Computed values

Formula	Symmetry	System	Theory	Work function φ [eV]
YPd₅Al₂	I4/mmm	(101) surface plane, outermost layer Pd, subsurface Pd and Al	DFT (r2SCAN)	4.45
GdMg2	Fd-3m	(110) surface, ending in half a plane of Mg over GdMg	DFT (r2SCAN)	3.51
AgCoTe₄	C2/m	(201̄) surface plane, outermost layer a half layer of Ag, subsurface Te	r²SCAN+rVV10	4.38
rhombohedral Y₂Co₁₇	-	(112̄0) surface plane, outermost layer Y₂Co₅, subsurface 2 Co	DFT (r2SCAN)	3.71